hexagonal CaZn3Al2 in P6/mmm by DFT-r2SCAN -> permittivity at 633 nm (ε1) -8.4, permittivity at 633 nm (ε2) 34
monoclinic Tl2InP2S7 in C2/m by r²SCAN+rVV10 shifted to the HSE06 gap -> calculated onset above band gap 0.10 eV, onset of direct absorption at 10 per μm 3.51 eV, direct absorption at 589 nm 0.00 per μm, efficiency of an ideal solar cell 0.5 μm thick by direct absorption 7.4 %
TlGa2F9 in P321 by DFT-r2SCAN -> hole mass (in the ab plane) 11 m_e, hole mass (along c) 12 m_e
K4OsO5 in C2 by DFT-r2SCAN -> energy above hull 24 meV/atom, cohesive energy 4.12 eV/atom, density 3.90 g/cm³, formation energy with spin-orbit coupling -1.545 eV/atom
LaScPd in P4/nmm by DFT-r2SCAN -> states at the Fermi level per eV per atom of its element (La 5d) 1.42, states at the Fermi level per eV per atom of its element (La 4f) 0.092, states at the Fermi level per eV per atom of its element (Sc 3d) 0.95, states at the Fermi level per eV per atom of its element (Pd 4d) 0.13
orthorhombic Ag2SiS3 in Cmc21 by DFT-r2SCAN -> electron mass (along c) 0.19 m_e, electron mass (along b) 0.28 m_e, electron mass (along a) 0.35 m_e
monoclinic K5NpS6 in C2/m by r²SCAN shifted to the HSE06 gap+SOC -> refractive index at 589 nm (at 42° from c) 2.28, refractive index at 589 nm (along b) 2.30, refractive index at 589 nm (at 22° from a) 2.32
monoclinic SrAgMnTe3 in P21/m by r²SCAN+rVV10 -> nearest neighbours (Mn–Te) 2.79 Å, nearest neighbours (Ag–Te) 2.80 Å, nearest neighbours (Sr–Te) 3.32 Å
Nd2AlVO6 in P21/c by r²SCAN+U -> nearest neighbours (Al–O) 1.90 Å, nearest neighbours (V–O) 1.98 Å, nearest neighbours (Nd–O) 2.35 Å
CrAu4 in I4/m by DFT-r2SCAN -> states at the Fermi level per eV per atom of its element (Cr 3d) 0.40, states at the Fermi level per eV per atom of its element (Au 5d) 0.056
monoclinic RbUO3F in P21/m by DFT-r2SCAN -> electron mass (along b) 12 m_e, electron mass (at 19° from the normal to the ab plane) 43 m_e
monoclinic C10H16MgO14 in P2/m by r²SCAN+rVV10 -> electron density of states mass 5.2 m_e, effective density of conduction states at 300 K 2.9e+20 per cm³, distance to the next conduction band 1.01 eV, hole mass 3.9 m_e, hole density of states mass 5.9 m_e, effective density of valence states at 300 K 3.6e+20 per cm³
monoclinic Cs2Ba3Cu2Sb2S10 in C2/m by DFT-HSE06 -> calculated least direct gap 2.48 eV, calculated band gap with spin-orbit coupling 2.40 eV, calculated least direct gap with spin-orbit coupling 2.47 eV
rhombohedral CsPt2S3 in R-3m by r²SCAN+rVV10 -> shear modulus 18.2 GPa, Young's modulus 47.4 GPa, Poisson ratio 0.30, density 6.80 g/cm³, hydrostatic bulk modulus 35.4 GPa, universal anisotropy index 2.0
Y3Cu4Si2 in P-62m by DFT-r2SCAN -> electrons per atom (filled shells, Y 4d) 2.3, band centre from the Fermi level (filled shells, Y 4d) -2.23 eV, electrons per atom (filled shells, Cu 3d) 9.7, band centre from the Fermi level (filled shells, Cu 3d) -2.93 eV, electrons per atom (filled shells, Si 3p) 3.3, band centre from the Fermi level (filled shells, Si 3p) -2.25 eV
Y2Pd4ZnSi3 in P-4m2 by DFT-r2SCAN -> absorption of a small sphere in water (400 to 700 nm) 27 μm²/μm³, absorption of a small sphere in water (700 to 1350 nm) 6.2 μm²/μm³
tetragonal RbAc2CoO5 in P4/mbm by r²SCAN+U -> volume 16.6 Å³/atom
Ba2ZrO4 in Pbam by r²SCAN shifted to the HSE06 gap -> refractive index at 589 nm (along a) 2.01, refractive index at 589 nm (along b) 2.01, refractive index at 589 nm (along c) 2.06
monoclinic Gd4BC2Br3 in P21/m by DFT-r2SCAN -> reflectance (450 nm) 23 %, reflectance (550 nm) 24 %, reflectance (633 nm) 25 %, reflectance (650 nm) 25 %
orthorhombic Ba2GaGe in Amm2 by DFT-r2SCAN -> mean Bader charge (Ba) 1.13 e, mean Bader charge (Ga) -0.86 e, mean Bader charge (Ge) -1.41 e
V5O12 in P21/c by r²SCAN+U -> effective density of valence states at 300 K 5.1e+20 per cm³, distance to the next valence band of its spin 0.00 eV, distance to the valence top of the other spin 1.29 eV
ScZr3Al8 in P3m1 by DFT-r2SCAN -> nearest neighbours (Al–Al) 2.58 Å, nearest neighbours (Zr–Al) 3.09 Å, nearest neighbours (Sc–Al) 3.10 Å
monoclinic C12H12Cu2O4S4 in P21/c by r²SCAN+rVV10 -> electrons per atom (filled shells, Cu 3d) 9.7, band centre from the valence band top (filled shells, Cu 3d) -1.03 eV, electrons per atom (filled shells, H 1s) 0.6, band centre from the valence band top (filled shells, H 1s) -6.26 eV, electrons per atom (filled shells, C 2p) 2.6, band centre from the valence band top (filled shells, C 2p) -6.23 eV
PbV6O11 in C2/m by r²SCAN+U -> mean Bader charge (Pb) 1.45 e, mean Bader charge (V) 2.04 e, mean Bader charge (O) -1.24 e
Ca2ZrSnO6 in R3 by DFT-r2SCAN -> elastic constant (C11) 298 GPa, elastic constant (C12) 131 GPa, elastic constant (C13) 104 GPa, elastic constant (C33) 203 GPa, elastic constant (C44) 86.7 GPa, elastic constant (C14) -2.9 GPa
tetragonal NaYbMo2O8 in I-4 by r²SCAN shifted to the HSE06 gap -> refractive index at 589 nm (across c) 2.02, refractive index at 589 nm (along c) 1.96
monoclinic RbV5Te8 in C2/m by r²SCAN+rVV10 -> magnetisation 0.31 T, spin polarisation at Fermi level 92 %
rhombohedral La3Fe7B2 in R-3m by DFT-r2SCAN -> states at the Fermi level per eV per atom of its element (La 5d) 0.47, states at the Fermi level per eV per atom of its element (La 4f) 0.085, states at the Fermi level per eV per atom of its element (Fe 3d) 0.59, states at the Fermi level per eV per atom of its element (B 2p) 0.13
LaNiIrGe2 in P4/nmm by DFT-r2SCAN -> bulk modulus 141 GPa
triclinic C18H24CuN2O16S2 in P-1 by r²SCAN+rVV10 -> electrons per atom (filled shells, C 2p) 2.6, band centre from the valence band top (filled shells, C 2p) -5.46 eV, electrons per atom (filled shells, O 2p) 4.8, band centre from the valence band top (filled shells, O 2p) -4.44 eV, electrons per atom (filled shells, S 3p) 1.4, band centre from the valence band top (filled shells, S 3p) -7.60 eV
monoclinic C14H12N2O2 in P21/c by r²SCAN+rVV10 -> distance to the next valence band 0.00 eV
monoclinic LiTlBaCl4 in P21/m by r²SCAN+rVV10 -> energy of formation -2.19 eV/atom